Computed values

r2SCAN run on tetragonal HfW (P4/nmm) (remark: without LO-TO splitting) finished: highest Γ-point phonon frequency = 187 cm⁻¹
PBEsol run on orthorhombic Sr₂ZnBi₂ (Cmc2₁) (remark: without LO-TO splitting) finished: highest Γ-point phonon frequency = 152 cm⁻¹
HSE06 run on tetragonal MoRh₂Cu (I4/mmm) (remark: without LO-TO splitting) finished: highest Γ-point phonon frequency = 232 cm⁻¹
HSE06 run on K2BaSnI6 (R3), +1.6% uniaxial strain along [11-20] (remark: without LO-TO splitting) finished: highest Γ-point phonon frequency = 105 cm⁻¹